First-principles data

## InSb2Se (C2/m)
r2SCAN with spin–orbit coupling results
remark: The undoped crystal's own electrons and holes change the coefficient by 10 μV/K or more up to 10¹⁹ per cm³ at 300 K, up to 10²⁰ at 600 K and up to 10²⁰ at 900 K, and the second set's often at heavier doping and lower temperature too. Those values hang on the overlap, and on giving electrons and holes the same relaxation time. r2SCAN can close a real gap. HSE06 gives these bands a gap of 0.17 eV
intrinsic Seebeck coefficient along the direction of highest electrical conductivity at room temperature: 44 μV K⁻¹
intrinsic Seebeck coefficient along the direction of highest electrical conductivity at 600 K: 35 μV K⁻¹
intrinsic Seebeck coefficient along the direction of highest electrical conductivity at 900 K: 27 μV K⁻¹
zero-doping Seebeck coefficient at room temperature in the second most conductive principal direction: -55 μV K⁻¹
zero-doping Seebeck coefficient at 600 K in the second most conductive principal direction: -42 μV K⁻¹
zero-doping Seebeck coefficient at 900 K in the second most conductive principal direction: -9 μV K⁻¹

## RuPSe (#14)
r2SCAN with spin–orbit coupling results
remark: The undoped crystal's own electrons and holes change the coefficient by 10 μV/K or more up to 10¹⁹ per cm³ at 600 K and up to 10²⁰ at 900 K, and the second set's often at heavier doping and lower temperature too. Those values hang on the gap, and on giving electrons and holes the same relaxation time. r2SCAN usually makes a gap too narrow. HSE06 gives these bands a gap of 0.81 eV
Seebeck coefficient α without doping (third most conductive axis, T = 300 K): 327 μV K⁻¹
Seebeck coefficient α without doping (third most conductive axis, T = 600 K): 159 μV K⁻¹
Seebeck coefficient α without doping (third most conductive axis, T = 900 K): 146 μV K⁻¹

## In$_3$SbS$_6$ (#11)
r2SCAN with spin–orbit coupling results
undoped Seebeck coefficient at 900 K: -614 μV K⁻¹

## LuB$_2$C$_2$ (#127)
HSE06 with spin–orbit coupling results
Seebeck coefficient along a at zero doping and T = 300 K: -1 μV K⁻¹
Seebeck coefficient along a at zero doping and T = 600 K: -2 μV K⁻¹
Seebeck coefficient along a at zero doping and T = 900 K: -3 μV K⁻¹
Seebeck tensor component S$_{cc}$ at room temperature without doping: -12 μV K⁻¹
Seebeck tensor component S$_{cc}$ at 600 K without doping: -20 μV K⁻¹
Seebeck tensor component S$_{cc}$ at 900 K without doping: -25 μV K⁻¹

## AlInP$_2$ (#115)
r2SCAN with spin–orbit coupling results
undoped Seebeck coefficient at 900 K: -201 μV K⁻¹

## IrSbTe (#198)
HSE06 with spin–orbit coupling results
undoped Seebeck coefficient at 600 K: 534 μV K⁻¹
undoped Seebeck coefficient at 900 K: 330 μV K⁻¹

## trigonal Se (P3121)
HSE06 with spin–orbit coupling results
Seebeck coefficient along a at zero doping and T = 900 K: -71 μV K⁻¹
Seebeck tensor component S$_{cc}$ at 900 K without doping: -67 μV K⁻¹

## VAgRb$_2$S$_4$ (#70)
r2SCAN with spin–orbit coupling results
undoped Seebeck coefficient at 900 K: 703 μV K⁻¹

## CdHgTe$_2$ (#160)
r2SCAN with spin–orbit coupling results
remark: The undoped crystal's own electrons and holes change the coefficient by 10 μV/K or more up to 10¹⁹ per cm³ at 300 K, up to 10¹⁹ at 600 K and up to 10²⁰ at 900 K, and the second set's often at heavier doping and lower temperature too. Those values, of which some even have their sign reversed, hang on the gap, and on giving electrons and holes the same relaxation time. r2SCAN can close a real gap. HSE06 gives these bands a gap of 0.32 eV
Seebeck coefficient along a at zero doping and T = 300 K: -71 μV K⁻¹
Seebeck coefficient along a at zero doping and T = 600 K: -70 μV K⁻¹
Seebeck coefficient along a at zero doping and T = 900 K: -68 μV K⁻¹
Seebeck tensor component S$_{cc}$ at room temperature without doping: -63 μV K⁻¹
Seebeck tensor component S$_{cc}$ at 600 K without doping: -61 μV K⁻¹
Seebeck tensor component S$_{cc}$ at 900 K without doping: -53 μV K⁻¹

## In$_4$IrBa (#51)
HSE06 with spin–orbit coupling results
Seebeck tensor component S$_{cc}$ at room temperature without doping: 2 μV K⁻¹
Seebeck tensor component S$_{cc}$ at 600 K without doping: 6 μV K⁻¹
Seebeck tensor component S$_{cc}$ at 900 K without doping: 10 μV K⁻¹

## PdZn$_2$O$_4$ (#74)
r2SCAN with spin–orbit coupling results
remark: The undoped crystal's own electrons and holes change the coefficient by 10 μV/K or more up to 10¹⁸ per cm³ at 300 K, up to 10²⁰ at 600 K and up to 10²⁰ at 900 K, and the second set's often at heavier doping and lower temperature too. Those values, of which some even have their sign reversed, hang on the gap, and on giving electrons and holes the same relaxation time. r2SCAN usually makes a gap too narrow. HSE06 gives these bands a gap of 1.53 eV
Seebeck coefficient along a at zero doping and T = 300 K: -97 μV K⁻¹
Seebeck coefficient along a at zero doping and T = 600 K: -50 μV K⁻¹
Seebeck coefficient along a at zero doping and T = 900 K: -34 μV K⁻¹
S$_b$ (undoped, 300 K): -393 μV K⁻¹
S$_b$ (undoped, 600 K): -315 μV K⁻¹
S$_b$ (undoped, 900 K): -269 μV K⁻¹

## alpha-ruthenium tetraphosphide (#14)
HSE06 with spin–orbit coupling results
intrinsic Seebeck coefficient along the direction of highest electrical conductivity at 900 K: 369 μV K⁻¹
zero-doping Seebeck coefficient at 900 K in the second most conductive principal direction: -109 μV K⁻¹
Seebeck coefficient α without doping (third most conductive axis, T = 900 K): 352 μV K⁻¹